Simulation summary

At the DFT (LDA) level, fluorite-type CoSi₂ shows a density of states N(E) averaged over approximately E_F ± 0.2 eV of 0.330 states/eV per atom and a Fermi velocity averaged over the Fermi surface of 7.675 10⁵ m/s.